First-principles data

Si0.5Ge0.5(100)-(2×1):Cl (one Cl per dimer atom), etch step (*Si)2SiCl2 + Cl2(g) → (*Si)SiCl3 + *SiCl (Cl2 breaking the Si-Si back bond; once the site has reacted with 1 Cl2), target Si starting with two Si–Cl bonds (2.04, 2.06 Å) and two Si–Si bonds (2.33, 2.33 Å), 2.33 Å bond severed, in-plane cell area 1.22 nm² | r2SCAN+rVV10 (remark: this method missed its lab check on barriers; a higher saddle may lie on the way; a lower path may exist; includes the strain of a crowded layer; one random arrangement of the alloy) | E_act (adsorbed reactants → TS) 0.97 eV | transition-state energy relative to the separated reactants 0.76 eV | ΔE‡_rev 3.49 eV | overall activation barrier ΔE‡ (largest uphill difference between any state and a subsequent one) 0.97 eV
C diffusion along the Σ27 (115)[1-10] symmetric tilt grain boundary in fcc Cu | DFT (r2SCAN) (remark: this method missed its lab check) | diffusion barrier of interstitial C along [1-10] 0.40 eV | diffusion barrier of interstitial C along [55-2] 1.50 eV